Simulation summary

According to PBEsol, Ga substituting for Sn in Sn3HfS7Se (R3m, rhombohedral) (1 in every 12 substituted) has a ΔE_sub of 0.72 eV. According to HSE06, a neutral vacancy on the Te sublattice in a sheet of Mo2NbSe4Te2 (simulation box of 27 atoms) has a mean density of states in a window of roughly ±0.4 eV centred on EF of 0.289 states/eV per atom.